Calculations on the cesium lanthanum silver iodide Cs2LaAgI6 (P-3m1) with optB88-vdW yield a theoretical band gap of 2.35 eV.
Calculations on Cs2Rb2TeHI (Imm2) with HSE06 hybrid DFT yield a maximum zone-centre vibrational frequency of the computational cell of 656.5 cm-1 and a mixing energy relative to Cs4TeHI and Rb4TeHI in the I4mm structure of 6.501 meV per atom.
Calculations on intermetallic Mo3Ag (P2/m) with DFT (PBEsol) yield a formation energy per atom of 0.37 eV/atom.
Calculations on the rhodium silver antimonide Rh3Ag2Sb (P-3m1) (ε_biax = +1.2% in the (0001) plane) with PET-OMAD-S (machine-learned potential) yield a ΔE vs. the undeformed cell of 4.623 meV per atom and a mean in-plane stress σ∥ (positive = tensile) of 3.950 GPa.